Compound & System & Method & Remark & Result \\
\hline
amorphous InZnO_x (In/Zn = 2/1) & Zn atom (bonded to 4 O; 2.76 Å from the defect) (the lower in coupling of 2 such) at an O vacancy holding two H (charge +2; as one H on metal and a hydroxyl; the missing O was bonded to 2 In and 2 Zn; nearest metals In at 2.0 Å, Zn at 2.1 Å, In at 2.7 Å, Zn at 3.3 Å and Zn at 3.4 Å) & LAK on r2SCAN geometries & such values missed their lab check; a learned potential made the glass & quadrupole coupling C_Q of ⁶⁷Zn -32.3 MHz \\
the gas-phase dissociation InF3(PMe3)⁻ → InF2(PMe3)⁻ + F & - & ωB97M-V//ωB97X-D3(BJ) & not checked against measurements & dissociation energy at 0 K 3.52 eV \\